First-principles data

crystal  symmetry  case  theory  remark  result
Ir1 Y3  Cmcm  under 4 GPa pressure  LDA  -  density of states within about 0.2 eV of the Fermi level 1.115 states/eV per atom
Ca3 Mn2 N4  C2/m  ferromagnetic  SOGGA  doubtful: it includes the strain energy of another functional's geometry  formation energy -0.84 eV/atom
Mg2 O8 Sb2 Sr1  P-3  -  HSE06  -  mean electron effective mass 0.47 m_e
Co6 W7  R-3m  -  PBEsol  -  volume 12.9 Å³/atom
wurtzite aluminum arsenide  -  +1% [0001] uniaxial strain  GFN1-xTB (tight binding)  -  energy relative to the unstrained cell 0.776 meV/atom; uniaxial stress, positive in tension 1.146 GPa
Ir4CuPt3  Fmm2  -  PET-OMat-S (machine-learned potential)  -  bulk modulus 272 GPa
Bi1 C1 Ga1  R-3m  -  LDA  -  computed band gap 0.00 eV
Pb1 Sn2 Te4 Zn1  P4mm  under 8 GPa pressure  optB88-vdW  -  density of states within about 0.2 eV of the Fermi level 0.207 states/eV per atom
Cu2 Hg1 S4 Ti1  I-42m  -  r²SCAN  -  mean electron effective mass 0.66 m_e
C4 Si1 Ta2 Zr1  R3m  -  PET-OMat-S (machine-learned potential)  -  volume 11.1 Å³/atom
Cu2 Ni1  Cmcm  -  AM05  -  computed band gap 0.00 eV
Au5 Nb1  Cmmm  biaxial ε_∥ = +2%, (001) plane  r²SCAN+SOC  -  volume 17.6 Å³/atom
Mn1 Sb2 Sr1  P4/nmm  biaxial ε_∥ = +1.5%, (001) plane  PET-OMat-S (machine-learned potential)  -  energy relative to the unstrained cell 2.550 meV/atom; mean in-plane stress, positive in tension 0.969 GPa
Ca1 Hf1 Se3  Amm2  -  PBEsol  -  formation energy -1.33 eV/atom
N3 Nb4  R-3m  -  PET-MAD-S 1.6 (machine-learned potential)  -  elastic constant C44 132.6 GPa; Poisson's ratio (Hill average) 0.322; longitudinal speed of sound in a polycrystal 5.860 km/s; transverse speed of sound in a polycrystal 3.000 km/s; elastic Debye temperature 435.8 K
Ag2ZnSnOTe3  Cm  -  MACE-MPA-0 (machine-learned potential)  -  shear modulus (Hill average) 11.31 GPa; Young's modulus (Hill average) 31.03 GPa; Poisson's ratio (Hill average) 0.372; longitudinal speed of sound in a polycrystal 3.018 km/s; transverse speed of sound in a polycrystal 1.363 km/s; elastic Debye temperature 152.1 K
CoNiAgAl3  I4/mmm  I4/mmm order with 80% unlike pairs  PBEsol  -  volume 13.0 Å³/atom
Al1 As2 In3 Sb2  P-4m2  -  HSE06  -  formation energy -0.31 eV/atom
Co4Fe5Ni  P2/m  -  PBEsol  -  density of states within about 0.2 eV of the Fermi level 0.661 states/eV per atom; spin polarisation near the Fermi level -56.00 %; largest spin moment on one atom 2.689 μB
Y2ScAlO6  C2/m  -  HSE06  -  density 5.111 g/cm³; mean distance to the nearest neighbour 1.983 Å; lattice constant a 9.324 Å; lattice constant b 5.383 Å; lattice constant c 5.374 Å; β of the conventional cell 123.6 °
Nb12 Ta2 Ti1  I4/m  -2.25% [001] uniaxial strain  PBEsol  -  density of states within about 0.4 eV of the Fermi level 1.395 states/eV per atom; energy relative to the unstrained cell 4.583 meV/atom; uniaxial stress, positive in tension -3.683 GPa
Fe1 V6 W1  Amm2  biaxial ε_∥ = -0.5%, (001) plane  r²SCAN  -  density of states within about 0.2 eV of the Fermi level 1.084 states/eV per atom; energy relative to the unstrained cell 0.588 meV/atom; mean in-plane stress, positive in tension -1.106 GPa
Co1 Fe6 Ni1  Cmmm  -  HSE06  doubtful: it includes the strain energy of another functional's geometry  formation energy -0.04 eV/atom
Cr1 Ni1 Sb2  P6_3/mmc  -  r²SCAN  not the ground state  transverse speed of sound in a polycrystal 2.133 km/s; elastic Debye temperature 261.6 K